formula  symmetry  theory  result
PtAl4Ge  P4/mmm  DFT-r2SCAN  zz component of the Al electric-field-gradient tensor in its principal axis system -3.34 ×10²¹ V/m²; asymmetry parameter η of the Al EFG tensor 0.75; unsigned quadrupole coupling constant (QCC) of Al 11.8 MHz; position of the highest-frequency peak in the aluminum NQR spectrum 3.26 MHz; zz component of the Ge electric-field-gradient tensor in its principal axis system -4.44 ×10²¹ V/m²; asymmetry parameter η of the Ge EFG tensor 0.00
Y4Ru3In  P4/mmm  DFT-r2SCAN  zz component of the Y electric-field-gradient tensor in its principal axis system -1.81 ×10²¹ V/m²; asymmetry parameter η of the Y EFG tensor 0.42; zz component of the In electric-field-gradient tensor in its principal axis system -1.69 ×10²¹ V/m²; asymmetry parameter η of the In EFG tensor 0.00; unsigned quadrupole coupling constant (QCC) of In 31.6 MHz; position of the highest-frequency peak in the indium NQR spectrum 5.27 MHz
La6CmO12  R-3  DFT-r2SCAN  zz component of the La electric-field-gradient tensor in its principal axis system -17.3 ×10²¹ V/m²; asymmetry parameter η of the La EFG tensor 0.64; unsigned quadrupole coupling constant (QCC) of La 86.2 MHz; position of the highest-frequency peak in the lanthanum NQR spectrum 17.7 MHz
NaGaGeTe3  Cmcm  r2SCAN+rVV10  zz component of the Na electric-field-gradient tensor in its principal axis system 0.30 ×10²¹ V/m²; asymmetry parameter η of the Na EFG tensor 0.20; unsigned quadrupole coupling constant (QCC) of Na 0.762 MHz; position of the highest-frequency peak in the sodium NQR spectrum 0.384 MHz; zz component of the Ga electric-field-gradient tensor in its principal axis system -4.69 ×10²¹ V/m²; asymmetry parameter η of the Ga EFG tensor 0.59
RbTlF2  Pmc21  DFT-r2SCAN  zz component of the Rb electric-field-gradient tensor in its principal axis system -0.77 ×10²¹ V/m²; asymmetry parameter η of the Rb EFG tensor 0.11; unsigned quadrupole coupling constant (QCC) of Rb 2.50 MHz; position of the highest-frequency peak in the rubidium NQR spectrum 1.25 MHz; zz component of the Tl electric-field-gradient tensor in its principal axis system -11.2 ×10²¹ V/m²; asymmetry parameter η of the Tl EFG tensor 0.04
C28H20Cl6FeN4  P-1  r2SCAN+rVV10  zz component of the Fe electric-field-gradient tensor in its principal axis system 10.8 ×10²¹ V/m²; asymmetry parameter η of the Fe EFG tensor 0.28
K2UTe2Se  C2/m  r2SCAN+rVV10  zz component of the Te electric-field-gradient tensor in its principal axis system -5.54 ×10²¹ V/m²; asymmetry parameter η of the Te EFG tensor 0.97; zz component of the Se electric-field-gradient tensor in its principal axis system 1.04 ×10²¹ V/m²; asymmetry parameter η of the Se EFG tensor 0.69
Sr5Al2Bi  I4/mcm  DFT-r2SCAN  zz component of the Al electric-field-gradient tensor in its principal axis system 1.65 ×10²¹ V/m²; asymmetry parameter η of the Al EFG tensor 0.81; unsigned quadrupole coupling constant (QCC) of Al 5.86 MHz; position of the highest-frequency peak in the aluminum NQR spectrum 1.60 MHz; zz component of the Bi electric-field-gradient tensor in its principal axis system 5.02 ×10²¹ V/m²; asymmetry parameter η of the Bi EFG tensor 0.00
C16H9NO2S  P-1  r2SCAN+rVV10  zz component of the N electric-field-gradient tensor in its principal axis system -8.07 ×10²¹ V/m²; asymmetry parameter η of the N EFG tensor 0.01; unsigned quadrupole coupling constant (QCC) of N 3.99 MHz; position of the highest-frequency peak in the nitrogen NQR spectrum 3.00 MHz; zz component of the S electric-field-gradient tensor in its principal axis system 16.0 ×10²¹ V/m²; asymmetry parameter η of the S EFG tensor 0.59
YZrIr  P-62m  DFT-r2SCAN  zz component of the Y electric-field-gradient tensor in its principal axis system 3.19 ×10²¹ V/m²; asymmetry parameter η of the Y EFG tensor 0.26; zz component of the Zr electric-field-gradient tensor in its principal axis system -2.52 ×10²¹ V/m²; asymmetry parameter η of the Zr EFG tensor 0.89; unsigned quadrupole coupling constant (QCC) of Zr 10.7 MHz; position of the highest-frequency peak in the zirconium NQR spectrum 2.89 MHz
C10H14Cl6N4Sn  P-1  r2SCAN+rVV10  zz component of the Sn electric-field-gradient tensor in its principal axis system 0.79 ×10²¹ V/m²; asymmetry parameter η of the Sn EFG tensor 0.25
YZrBi  P4/nmm  r2SCAN+rVV10  zz component of the Bi electric-field-gradient tensor in its principal axis system 2.55 ×10²¹ V/m²; asymmetry parameter η of the Bi EFG tensor 0.00; unsigned quadrupole coupling constant (QCC) of Bi 26.0 MHz; position of the highest-frequency peak in the bismuth NQR spectrum 4.34 MHz